Calculated properties

At the HSE06+SOC level, conduction electrons in triclinic O10Si3SrY2 (space group P-1) shows a highest power factor over relaxation time (300 K) of 2.8 ×10¹⁰ W/(m K² s), a highest power factor over relaxation time (600 K) of 7.7 ×10¹⁰ W/(m K² s) and a highest power factor over relaxation time (900 K) of 13 ×10¹⁰ W/(m K² s).

According to r2SCAN, rhombohedral SrZnO2 (strontium zincate) (space group R-3m) has a mean phonon frequency (Sr) of 142 cm-1, a mean phonon frequency (Zn) of 180 cm-1 and a mean phonon frequency (O) of 392 cm-1.

According to HSE06+SOC, holes in monoclinic BiMgO5V (space group P2_1/c) has a Seebeck coefficient at 900 K (doping 1e+18 per cm³) of 820 μV/K, a Seebeck coefficient at 900 K (doping 1e+19 per cm³) of 622 μV/K, a Seebeck coefficient at 900 K (doping 1e+20 per cm³) of 423 μV/K and a Seebeck coefficient at 900 K (doping 1e+21 per cm³) of 221 μV/K.

According to r2SCAN+SOC, orthorhombic AlAs2Na3 (space group Ibam) has a undoped Seebeck coefficient with scattering by density of states (900 K) of -778 μV/K.

At the r2SCAN+rVV10 and r2SCAN level, triclinic Be2(BO3)(OH)·H2O (space group P1) shows a strongest Raman line of 3615 cm-1, a strongest Raman line percent of area of 29, a strongest Raman line efficiency of 28 ×10⁻⁹ per cm per sr, a total Raman efficiency of 97 ×10⁻⁹ per cm per sr and a mean electronic permittivity of 2.42.

At the r2SCAN and HSE06 level, orthorhombic Cu4FeGe2S8Zn (space group Amm2) shows a largest shear thickness coupling k2 of 0.0 %, a largest clamped film e31f of 0.05 C/m² and a largest harvesting figure of 0.04 GPa.

At the r2SCAN level, Er3O2F5 (space group Pnma) shows a highest phonon frequency of 628 cm-1, a highest longitudinal phonon frequency at gamma of 628 cm-1, a mean phonon frequency of 284 cm-1, a Debye temperature of the mean phonon frequency of 544 K, a widest phonon gap of 7 cm-1 and a zero point energy of 52.8 meV/atom.

According to r2SCAN, monoclinic Ag2Mn3S6 (space group C2/m) (at a temperature of 300 K) has a median free path (heat carriers) of 1.5 nm, a median speed (heat carriers) of 1.7 km/s and a median lifetime (heat carriers) of 0.92 ps.